Calculated properties

Within r²SCAN molecular dynamics, the recoil ejection of HfBr from the surface of bromine-modified monoclinic HfO2(-111) (formerly bare, O substituted by 2 Br, 0.8 per nm²) (outward-normal kick to the whole HfBr group incl. shared ligands, 6 Hf-O and 1 Br-Hf bonds to the surface, Hf 2.67 Å below the highest atom, 1.31 nm² cell, 0 K, one trajectory, 20.61 eV recoil) is found to have a polar emission angle of HfBrO2 on clearing the surface of 16 °, an E_∥ of HfBrO2 as it clears the surface of 0.26 eV, a rovibrational kinetic energy of HfBrO2 as it clears the surface of 1.48 eV, an E_kin of the slab at the instant the ejected HfBrO2 clears the surface of 2.45 eV and a largest displacement of any substrate atom when the HfBrO2 fragment breaks free of the surface of 1.42 Å.